DFT results

Q: What does r2SCAN meta-GGA give for H interstitial in amorphous In-Si-O (In:Si = 5:1) (charge -1, as a hydroxyl whose O is bonded to In at 2.12 Å, In at 2.20 Å, with the next O 1.78 Å from H) (remark: a learned potential made the glass; this method's wavenumbers just missed their lab check)?
A: The calculated harmonic O-H stretch frequency is 3420 cm^-1, the interatomic distance of the O–H bond is 0.979 Å and the H Bader charge is 0.60 e.

Q: What does r2SCAN meta-GGA give for interstitial H in amorphous Ga-Sn oxide (Ga:Sn = 1:1) (charge -1, as a hydroxyl whose O is bonded to Ga at 1.93 Å, Sn at 2.11 Å, with the next O 1.3 Å from H) (remark: a learned potential made the glass; this method's wavenumbers just missed their lab check)?
A: The calculated harmonic O-H stretch frequency is 1752 cm^-1, the interatomic distance of the O–H bond is 1.083 Å and the H Bader charge is 0.65 e.

Q: What does r2SCAN meta-GGA give for H interstitial in amorphous In-Sb-O (In:Sb = 5:1) (charge -1, as a hydroxyl whose O is bonded to In at 2.19 Å, In at 2.21 Å, with the next O 1.85 Å from H) (remark: a learned potential made the glass; this method's wavenumbers just missed their lab check)?
A: The calculated harmonic O-H stretch frequency is 3448 cm^-1, the interatomic distance of the O–H bond is 0.979 Å and the H Bader charge is 0.58 e.

Task: estimate the r2SCAN meta-GGA result for H interstitial in amorphous In-Mg-O (In:Mg = 5:1) (charge -1, as a hydroxyl whose O is bonded to In at 2.15 Å, In at 2.15 Å, with the next O 1.48 Å from H) (remark: a learned potential made the glass; this method's wavenumbers just missed their lab check).
Answer: calculated harmonic O-H stretch frequency 2896 cm^-1, interatomic distance of the O–H bond 1.001 Å and H Bader charge 0.63 e

Task: estimate the r2SCAN meta-GGA result for interstitial H in amorphous In-Sn-Zn oxide (In:Sn:Zn = 4:1:1) (charge +1, as a hydroxyl whose O is bonded to Zn at 2.12 Å, In at 2.17 Å, In at 2.26 Å, with the next O 2.57 Å from H) (remark: a learned potential made the glass; this method's wavenumbers just missed their lab check).
Answer: calculated harmonic O-H stretch frequency 3699 cm^-1, interatomic distance of the O–H bond 0.968 Å and H Bader charge 0.57 e

Task: estimate the r2SCAN meta-GGA result for H interstitial in amorphous In-Ti-O (In:Ti = 5:1) (charge +1, as a hydroxyl whose O is bonded to In at 2.09 Å, In at 2.15 Å, with the next O 1.9 Å from H) (remark: a learned potential made the glass; this method's wavenumbers just missed their lab check).
Answer: calculated harmonic O-H stretch frequency 3560 cm^-1, interatomic distance of the O–H bond 0.975 Å and H Bader charge 0.62 e

Task: estimate the r2SCAN meta-GGA result for H interstitial in amorphous In-La-O (In:La = 5:1) (charge -1, as a hydroxyl whose O is bonded to In at 2.12 Å, In at 2.32 Å, La at 2.74 Å, with the next O 2.03 Å from H) (remark: a learned potential made the glass; this method's wavenumbers just missed their lab check).
Answer: calculated harmonic O-H stretch frequency 3530 cm^-1, interatomic distance of the O–H bond 0.975 Å and H Bader charge 0.58 e

Task: estimate the r2SCAN meta-GGA result for interstitial H in amorphous In2O3 (in cells of 150 atoms) (charge -1, as a hydroxyl whose O is bonded to In at 2.12 Å, In at 2.16 Å, In at 2.31 Å, with the next O 1.93 Å from H) (remark: a learned potential made the glass; this method's wavenumbers just missed their lab check).
Answer: calculated harmonic O-H stretch frequency 3467 cm^-1, interatomic distance of the O–H bond 0.977 Å and H Bader charge 0.59 e

Q: What does r2SCAN meta-GGA give for interstitial H in amorphous In-W oxide (In:W = 5:1) (charge -1, as a hydroxyl whose O is bonded to In at 2.18 Å, In at 2.20 Å, W at 2.50 Å, with the next O 1.88 Å from H) (remark: a learned potential made the glass; this method's wavenumbers just missed their lab check)?
A: The calculated harmonic O-H stretch frequency is 3388 cm^-1, the interatomic distance of the O–H bond is 0.982 Å and the H Bader charge is 0.60 e.

Task: estimate the r2SCAN meta-GGA result for H interstitial in amorphous In-Si-Zn-O (In:Si:Zn = 3:1:2) (charge +1, as a hydroxyl whose O is bonded to Zn at 2.01 Å, In at 2.20 Å, with the next O 1.73 Å from H) (remark: a learned potential made the glass; this method's wavenumbers just missed their lab check).
Answer: calculated harmonic O-H stretch frequency 3295 cm^-1, interatomic distance of the O–H bond 0.985 Å and H Bader charge 0.59 e

Q: What does r2SCAN meta-GGA give for interstitial H in amorphous Sn-Zn oxide (Sn:Zn = 1:1) (charge +1, as a hydroxyl whose O is bonded to Sn at 2.05 Å, Sn at 2.15 Å, with the next O 2.03 Å from H) (remark: a learned potential made the glass; this method's wavenumbers just missed their lab check)?
A: The calculated harmonic O-H stretch frequency is 3524 cm^-1, the interatomic distance of the O–H bond is 0.977 Å and the H Bader charge is 0.61 e.

Task: estimate the r2SCAN meta-GGA result for H interstitial in amorphous In-Ga-Mg-O (In:Ga:Mg = 1:1:1) (charge +1, as a hydroxyl whose O is bonded to Mg at 2.08 Å, Mg at 2.09 Å, In at 2.10 Å, with the next O 1.67 Å from H) (remark: a learned potential made the glass; this method's wavenumbers just missed their lab check).
Answer: calculated harmonic O-H stretch frequency 3086 cm^-1, interatomic distance of the O–H bond 0.997 Å and H Bader charge 0.61 e